Simulation summary

Formula, Space group, System, Functional, Remark, Result
YMgCu4, F-43m, "(001) top surface, current along [110], single crystal with fully diffuse surfaces", r²SCAN + a Boltzmann size-effect model, not checked against measurements; its bulk resistivity comes from a calculation that missed its lab check, "ρ_film (5 nm, 295 K) 21.0 micro-ohm cm; ρ_film (10 nm, 295 K) 17.7 micro-ohm cm; ρ_film (20 nm, 295 K) 15.6 micro-ohm cm"
amorphous Ga2O3, -, "O atom (bonded to 3 Ga; 2.16 Å from the defect) at interstitial H (charge +1; as a hydroxyl; nearest metals Ga at 2.3 Å, Ga at 2.6 Å, Ga at 2.7 Å, Ga at 2.8 Å and Ga at 2.9 Å)", HSE06 on r²SCAN geometries, such values missed their lab check; a learned potential made the glass; includes a lasting rearrangement of the glass, NQCC C_Q for ¹⁷O 5.27 MHz
one Cd atom on free-standing monolayer h-BN with a single B vacancy whose 3 rim atoms are replaced by O, -, "where it lands, in a periodic sheet of 71 atoms", r²SCAN+rVV10, -, E_HOMO − E_vac (atom side) -5.39 eV; LUMO energy relative to the vacuum level on the atom's side -1.07 eV
cubic NTi, Fm-3m, "free-standing (100) slab, 0.64 nm thick,, 3 atomic layers thick, top surface covered by an ordered fluorine overlayer at 5.6 atoms nm⁻², T = 300 K, current ∥ [011]", RPBE on rescaled r²SCAN geometries, not checked against measurements, Sharvin conductance per unit width with E_F shifted by -0.2 eV 7.40 G₀/nm; Sharvin conductance per unit width with E_F shifted by -0.1 eV 7.26 G₀/nm; Sharvin conductance per unit width with E_F shifted by +0.1 eV 7.61 G₀/nm; Sharvin conductance per unit width with E_F shifted by +0.2 eV 8.96 G₀/nm
amorphous Ta2O5 with 4.7 OH/nm², -, "reaction O-H* + Hf(NMe2)4 → O-Hf(NMe2)3* + HNMe2 (Hf(NMe2)4 = tetrakis(dimethylamido)hafnium) at a full inhibitor layer of bis(dimethylamino)dimethylsilane (bound by SiMe2(NMe2)2 + H* → SiC4H12N* + C2H7N; 3.1 per nm²), less one molecule per cell,, lateral cell area 1.27 nm², under 10 Pa of gas", transition-state theory on rev-vdW-DF2//r²SCAN+rVV10, "not checked against measurements; from a constrained structure, not a true saddle; one patch of a glass that a learned potential made; the slab has a lower form; with estimated vibrations", "log10 of net reaction events per site per second at 150 °C, disregarding competing reactions -5.3; log10 of net reaction events per site per second at 250 °C, disregarding competing reactions -5.6; log10 of net reaction events per site per second at 350 °C, disregarding competing reactions -5.7"
"Si(NH2)F2-NHSiH3 + HF reaction in water (Si–N bond breaking, silicon nitride cluster model)", -, "3 additional explicit H₂O, etchant at 1 mol L⁻¹, associative reaction path", ωB97M-V/SMD//B3LYP-D4, this method missed its lab check; ωB97M-V's Si-N barriers are far below those from measured etch rates, "Δ‡G at 25 °C (greatest increase from the reactants or any preceding local minimum) 38.6 kJ/mol; log10(k_Eyring/s⁻¹) per bond at 25 °C with 1 mol/L etchant 6.0; log k_2 (Eyring, per bond, k_2 in M⁻¹ s⁻¹, 25 °C, infinite dilution) 6.0"
protolytic elimination of HF from TiF4 + HCl to form TiClF3 in the gas phase, -, -, transition-state theory with Eckart tunneling on CCSD(T)//ωB97X-D3(BJ), "the same calculation in ωB97M-V missed its lab check on rates; its basis overbinds saddles with such heavy atoms, so the barrier is probably too low", log10 of the high-pressure-limit rate constant (cm³ molecule⁻¹ s⁻¹) at 100 °C -19.8; log10 of the high-pressure-limit rate constant (cm³ molecule⁻¹ s⁻¹) at 200 °C -18.3; log10 of the high-pressure-limit rate constant (cm³ molecule⁻¹ s⁻¹) at 300 °C -17.3; log10 of the high-pressure-limit rate constant (cm³ molecule⁻¹ s⁻¹) at 400 °C -16.5
the gas-phase abstraction Rh(C2H4)2(acac) + CH3 → Rh(CH3C(O)CHC(CH2)O)(C2H4)2 + CH4, -, acac: acetylacetonate, PW6B95-D3(BJ)//ωB97X-D3(BJ), the same calculation in ωB97M-V missed its lab check on transition metals' reaction enthalpies, ΔH_rxn at 298 K -51.6 kJ/mol